formula  space group  case  theory  remark  result
Ru6Co8CuAg  P1  -  PBEsol  -  Cu–neighbour distance averaged over the 12 closest atoms 2.617 Å
GaAl2As2Sb  P1  Ge substituting for Ga (next to 3 As and 1 Sb), 1 in 4  HSE06  -  computed energy separation between the highest filled and lowest empty states 0.000 eV
TeOSe  P2$_{1}$/m  -  HSE06+D3  -  atomic volume 21 A^3/atom
CaAl2Si2-type BaMg$_{2}$As$_{2}$  -  (11$\bar{2}$0) face, 13.4-Å-thick slab  HSE06  -  computed min. direct gap 1.932 eV
Ga$_{3}$As$_{2}$Sb  P31m  (10$\bar{1}$0) face, 6.2-Å-thick slab  HSE06  -  computed electronic band gap 1.3 eV
Ba$_{2}$VSe$_{4}$  P2$_{1}$/m  -  PET-OMat-S (machine-learned potential)  -  elastic Debye temperature θ$_{D}$ 158.2 K
FeNi5  Cmmm  (010) surface, 5.2 Å film  LDA  doubtful  electronic density of states near the Fermi level (within about 0.2 eV) 1.130 states/eV per atom; spin polarization around the Fermi energy -53.04 %
Sc$_{3}$AlO  Pm$\bar{3}$m  neutral aluminum-on-scandium antisite defect, 40-atom simulation cell  r²SCAN  -  electronic density of states near the Fermi level (within about 0.4 eV) 0.653 states/eV per atom